Calculated properties

RPBE on rescaled r2SCAN geometries gives P bound to a monovacancy in cubic W (Im3̄m) (exposed to P2 gas at 1 bar, equilibrium vacancy population, compound formation suppressed) (remark: not checked against measurements) a log₁₀ solubility of P (P/host atomic ratio) at 100 °C of -12.9, a log₁₀ solubility of P (P/host atomic ratio) at 400 °C of -8.8 and a log₁₀ solubility of P (P/host atomic ratio) at 800 °C of -6.8.

PBEsol on rescaled r2SCAN geometries predicts that interstitial P in TiAl (P4/mmm) (under 1 bar each of PH3 and H2, if no compound forms) (remark: not checked against measurements; run without spin, though r2SCAN would give the crystal moments) has a log₁₀ solubility of P (P/host atomic ratio) at 100 °C of -7.5, a log₁₀ solubility of P (P/host atomic ratio) at 400 °C of -4.1 and a log₁₀ solubility of P (P/host atomic ratio) at 800 °C of -2.4.